DFT results

1. SiO$_{2}$ on (110) silicon, Si dangling bond (backed by three Si, a centre of the Pb family) near the interface, at a depth of 0.9 Å in the Si from interface 2: HSE06 hybrid DFT (remark: one site in one model; this method failed its lab check) vertical level above valence band of Si (charge 0 to -1) 1.39 eV, relaxation energy after the vertical transition (charge 0 to -1) 0.26 eV, vertical level above valence band of Si (charge -1 to 0) 0.74 eV, relaxation energy after the vertical transition (charge -1 to 0) 0.39 eV, mass-weighted displacement ΔQ between the charge states (0/-1) 2.8 amu^½ Å